Computed values

RuO_ads → Ru_ads + O_ads on the (101̄1) surface of ruthenium; RPBE//rev-vdW-DF2 (remark: this method puts whole depositions too far uphill); energy change of the surface reaction, each species adsorbed on its own -0.29 eV